Simulation summary

With DFT (r2SCAN), we obtain for YFe$_{6}$Sn$_{6}$ intermetallic [P6/mmm, hexagonal] an interband ε2 (0.5 eV) of 41, an interband ε2 (0.75 eV) of 46, an interband ε2 (1 eV) of 34, an interband ε2 (1.25 eV) of 30, an interband ε2 (1.5 eV) of 26 and an interband ε2 (2 eV) of 23. Calculations on tantalum niobium germanide (TaNb$_{2}$Ge) [I$\bar{4}$, tetragonal] with DFT (r2SCAN) yield an interband ε2 (0.5 eV) of 87, an interband ε2 (0.75 eV) of 55, an interband ε2 (1 eV) of 49, an interband ε2 (1.25 eV) of 35, an interband ε2 (1.5 eV) of 32 and an interband ε2 (2 eV) of 24. With DFT (r2SCAN), we obtain for La$_{4}$Mg$_{3}$Ir$_{2}$ intermetallic [P2/m, monoclinic] an interband ε2 (0.5 eV) of 83, an interband ε2 (0.75 eV) of 52, an interband ε2 (1 eV) of 36, an interband ε2 (1.25 eV) of 25, an interband ε2 (1.5 eV) of 19 and an interband ε2 (2 eV) of 18. With DFT (r2SCAN), we obtain for Ta$_{3}$Nb$_{2}$W$_{4}$ intermetallic [C2/m, monoclinic] an interband ε2 (0.5 eV) of 88, an interband ε2 (0.75 eV) of 44, an interband ε2 (1 eV) of 31, an interband ε2 (1.25 eV) of 23, an interband ε2 (1.5 eV) of 20 and an interband ε2 (2 eV) of 21. Calculations on SrGaAl intermetallic [P$\bar{6}$m2, hexagonal] with DFT (r2SCAN) yield an interband ε2 (3 eV) of 16 and an interband ε2 (5 eV) of 5.9. With DFT (r2SCAN), we obtain for magnesium platinum aluminum silicide (Mg$_{3}$PtAl$_{3}$Si$_{2}$) [P$\bar{6}$2m, hexagonal] an interband ε2 (0.5 eV) of 4.0, an interband ε2 (0.75 eV) of 15, an interband ε2 (1 eV) of 19, an interband ε2 (1.25 eV) of 15, an interband ε2 (1.5 eV) of 21 and an interband ε2 (2 eV) of 34. With DFT (r2SCAN), we obtain for TiRh6In5 [Cmmm] an interband ε2 (3 eV) of 13 and an interband ε2 (5 eV) of 7.5. Calculations on palladium telluride (Pd$_{6}$Te) [R$\bar{3}$m, rhombohedral] with DFT (r2SCAN) yield an interband ε2 (3 eV) of 9.8 and an interband ε2 (5 eV) of 5.5. With r²SCAN+rVV10, we obtain for nickel palladium tantalum telluride (NiPdTaTe$_{3}$) [P2$_{1}$/m, monoclinic] an interband ε2 (3 eV) of 13 and an interband ε2 (5 eV) of 8.7. With DFT (r2SCAN), we obtain for Sr$_{2}$Ir intermetallic [Fm$\bar{3}$m, cubic] an interband ε2 (3 eV) of 13 and an interband ε2 (5 eV) of 6.5. Calculations on La3Zn3Sn2 [Cmcm] with DFT (r2SCAN) yield an interband ε2 (0.5 eV) of 43, an interband ε2 (0.75 eV) of 26, an interband ε2 (1 eV) of 21, an interband ε2 (1.25 eV) of 23, an interband ε2 (1.5 eV) of 21 and an interband ε2 (2 eV) of 16. With DFT (r2SCAN), we obtain for Ca2SbO2Se2 [C2/m] an interband ε2 (0.5 eV) of 0.00, an interband ε2 (0.75 eV) of 0.00, an interband ε2 (1 eV) of 0.00, an interband ε2 (1.25 eV) of 0.00, an interband ε2 (1.5 eV) of 0.01 and an interband ε2 (2 eV) of 2.1. With DFT (r2SCAN), we obtain for zirconium zinc silicide (Zr$_{2}$ZnSi$_{2}$) [C2/m, monoclinic] an interband ε2 (0.5 eV) of 67, an interband ε2 (0.75 eV) of 47, an interband ε2 (1 eV) of 36, an interband ε2 (1.25 eV) of 30, an interband ε2 (1.5 eV) of 24 and an interband ε2 (2 eV) of 20. With DFT (r2SCAN), we obtain for Sc$_{2}$Ni$_{2}$Al intermetallic [C2/c, monoclinic] an interband ε2 (3 eV) of 13 and an interband ε2 (5 eV) of 7.7. Calculations on ScCuAu$_{4}$Zn$_{2}$ intermetallic [R$\bar{3}$m, rhombohedral] with DFT (r2SCAN) yield an interband ε2 (3 eV) of 12 and an interband ε2 (5 eV) of 6.2. Calculations on FrTl$_{2}$In intermetallic [P2$_{1}$/m, monoclinic] with DFT (r2SCAN) yield an interband ε2 (3 eV) of 9.0 and an interband ε2 (5 eV) of 2.4. With r²SCAN+rVV10, we obtain for barium yttrium gold antimonide (BaYAu$_{2}$Sb$_{2}$) [P$\bar{3}$m1, trigonal] an interband ε2 (3 eV) of 9.6 and an interband ε2 (5 eV) of 9.3. With DFT (r2SCAN), we obtain for MnNi3 [C2/m] an interband ε2 (0.5 eV) of 42, an interband ε2 (0.75 eV) of 30, an interband ε2 (1 eV) of 31, an interband ε2 (1.25 eV) of 30, an interband ε2 (1.5 eV) of 26 and an interband ε2 (2 eV) of 19. With DFT (r2SCAN), we obtain for yttrium tin germanide (Y$_{5}$Sn$_{3}$Ge) [P6$_{3}$/mcm, hexagonal] an interband ε2 (0.5 eV) of 52, an interband ε2 (0.75 eV) of 34, an interband ε2 (1 eV) of 26, an interband ε2 (1.25 eV) of 18, an interband ε2 (1.5 eV) of 15 and an interband ε2 (2 eV) of 20. With DFT (r2SCAN), we obtain for magnesium palladium bismuth antimonide (Mg$_{2}$Pd$_{4}$BiSb) [R$\bar{3}$m, rhombohedral] an interband ε2 (0.5 eV) of 54, an interband ε2 (0.75 eV) of 23, an interband ε2 (1 eV) of 14, an interband ε2 (1.25 eV) of 12, an interband ε2 (1.5 eV) of 12 and an interband ε2 (2 eV) of 18. Calculations on AgAu$_{2}$Bi intermetallic [P4/mmm, tetragonal] with DFT (r2SCAN) yield an interband ε2 (0.5 eV) of 57, an interband ε2 (0.75 eV) of 33, an interband ε2 (1 eV) of 26, an interband ε2 (1.25 eV) of 24, an interband ε2 (1.5 eV) of 23 and an interband ε2 (2 eV) of 19. Calculations on Sc4NBrCl4 [C2/m] with DFT (r2SCAN) yield an interband ε2 (0.5 eV) of 0.66, an interband ε2 (0.75 eV) of 10, an interband ε2 (1 eV) of 6.8, an interband ε2 (1.25 eV) of 6.2, an interband ε2 (1.5 eV) of 8.5 and an interband ε2 (2 eV) of 8.4. Calculations on ThNiSi [I41md] with DFT (r2SCAN) yield an interband ε2 (0.5 eV) of 56, an interband ε2 (0.75 eV) of 42, an interband ε2 (1 eV) of 41, an interband ε2 (1.25 eV) of 20, an interband ε2 (1.5 eV) of 16 and an interband ε2 (2 eV) of 21. Calculations on AsGeTe$_{2}$Y$_{4}$ [P2/m, monoclinic] with r²SCAN+rVV10 yield an interband ε2 (0.5 eV) of 1.5, an interband ε2 (0.75 eV) of 0.39, an interband ε2 (1 eV) of 0.46, an interband ε2 (1.25 eV) of 2.0, an interband ε2 (1.5 eV) of 6.0 and an interband ε2 (2 eV) of 8.8. Calculations on yttrium copper sulfide (Y$_{3}$CuS) [Pnma, orthorhombic] with DFT (r2SCAN) yield an interband ε2 (3 eV) of 6.8 and an interband ε2 (5 eV) of 6.2. With DFT (r2SCAN), we obtain for MgPd3Ga2 [P4/mmm] an interband ε2 (3 eV) of 7.7 and an interband ε2 (5 eV) of 6.5. Calculations on Sc$_{3}$Ru$_{2}$In$_{3}$ intermetallic [P$\bar{6}$2m, hexagonal] with DFT (r2SCAN) yield an interband ε2 (0.5 eV) of 116, an interband ε2 (0.75 eV) of 75, an interband ε2 (1 eV) of 45, an interband ε2 (1.25 eV) of 26, an interband ε2 (1.5 eV) of 21 and an interband ε2 (2 eV) of 15. Calculations on WAlB (tungsten aluminum boride) [Cmcm, orthorhombic] with DFT (r2SCAN) yield an interband ε2 (0.5 eV) of 56, an interband ε2 (0.75 eV) of 33, an interband ε2 (1 eV) of 19, an interband ε2 (1.25 eV) of 13, an interband ε2 (1.5 eV) of 9.4 and an interband ε2 (2 eV) of 9.5. With DFT (r2SCAN), we obtain for BaLaNi$_{2}$ intermetallic [Amm2, orthorhombic] an interband ε2 (3 eV) of 11 and an interband ε2 (5 eV) of 4.3. Calculations on ScMgGa$_{2}$ intermetallic [P4/mmm, tetragonal] with DFT (r2SCAN) yield an interband ε2 (0.5 eV) of 23, an interband ε2 (0.75 eV) of 22, an interband ε2 (1 eV) of 19, an interband ε2 (1.25 eV) of 17, an interband ε2 (1.5 eV) of 25 and an interband ε2 (2 eV) of 35. Calculations on GePd$_{2}$SiSr [I4mm, tetragonal] with DFT (r2SCAN) yield an interband ε2 (3 eV) of 8.3 and an interband ε2 (5 eV) of 5.6. With DFT (r2SCAN), we obtain for CaPdCuGa intermetallic [R3m, rhombohedral] an interband ε2 (0.5 eV) of 25, an interband ε2 (0.75 eV) of 8.2, an interband ε2 (1 eV) of 5.7, an interband ε2 (1.25 eV) of 11, an interband ε2 (1.5 eV) of 5.3 and an interband ε2 (2 eV) of 2.9.